Y20Ge12C (P2/m) by DFT-r2SCAN -> average net Bader charge per Y atom 1.50 e, average net Bader charge per Ge atom -2.23 e, average net Bader charge per C atom -2.58 e
LaPdPt4 (F-43m) by DFT-r2SCAN -> shortest Pt–Pt bond length 2.67 Å, La–Pt nearest-neighbor distance 3.15 Å, Pd–Pt nearest-neighbor distance 3.15 Å
MgCoP (P4/nmm) by DFT-r2SCAN -> unscreened free-electron (Drude) plasma energy 3.48 eV, minimum principal-axis bare plasma energy ħω_p,min 2.21 eV, first (lowest) plasmon energy 19.40 eV, opaque-surface solar absorptance α_sol 52 %, luminous transmittance T_lum for a 10 nm thin film 43 %, hyperbolic window width 0.00 eV
Ca13Sc6F43 (R3) by DFT-r2SCAN -> electron density-of-states effective mass 19 m0, effective density of states for electrons at T = 300 K 2.2e+21 cm⁻³, separation between the lowest conduction band and the next one of the same spin 0.00 eV, energy offset to the CBM of the other spin channel 0.25 eV, hole DOS effective mass 10 m0, effective density of states for holes at T = 300 K 8.5e+20 cm⁻³